Simulation summary

B4N2PAs in R3m, +1.6% uniaxial strain parallel to [11-20]
functional: r2SCAN meta-GGA
energy relative to the unstrained structure: 1.977 meV/atom
longitudinal stress in uniaxial tension (+) or compression (−): 4.300 GPa

Ta5Zr in Cmmm, on the lattice of Ta5Nb
functional: HSE06 hybrid DFT
remark: without LO-TO splitting
highest optical phonon frequency at Γ: 187 cm-1

Bi2S2Te in C2/m
functional: r²SCAN+D3(BJ)
atomic volume: 29 Å^3/atom

GaCuPtIr in F-43m
functional: PET-OMAD-S (machine-learned potential)
lowest zone-center optical phonon frequency (negative if imaginary): 128.0 cm-1

Cu3Pt in Pm-3m
functional: r2SCAN meta-GGA
DOS near EF (about ±0.2 eV): 0.452 states/eV per atom
mean Fermi speed: 5.937 10⁵ m/s

Al6GaSb7 in I-4m2
functional: DFT (PBEsol)
remark: doubtful
ε(0): 14

TlGe2Sb in I-42d
functional: DFT-LDA
DOS near EF (about ±0.2 eV): 0.097 states/eV per atom

SeF4 in P21
functional: SCAN0
theoretical energy band gap: 6.8 eV